Task: estimate the PBEsol + spin-orbit coupling + Landauer transport result for the C impurity in a Σ5(001) twist boundary of FCC Ir (interstitial segregant, 2.71 atoms/nm² of boundary) (remark: the same calculation in r2SCAN missed its lab check on pure metals' clean boundaries; may not be converged).
Answer: RA_doped − RA_clean -0.010 fΩ m², ASR (area-specific resistance) 0.602 fΩ m², average reflection probability R 53.7 % and areal Landauer conductance 0.8909 ×10¹⁵ S/m²

Q: What does PBEsol + Landauer transport give for Mg at the symmetric (11$\bar{2}$4)[1$\bar{1}$00] tilt GB in Ru (hcp) (occupying Ru lattice sites, 1.55 solutes per nm²) (remark: the same calculation in r2SCAN missed its lab check on pure metals' clean boundaries; may not be converged)?
A: The RA_doped − RA_clean is -0.058 fΩ m², the ASR (area-specific resistance) is 0.683 fΩ m², the average reflection probability R is 54.5 % and the areal Landauer conductance is 0.7977 ×10¹⁵ S/m².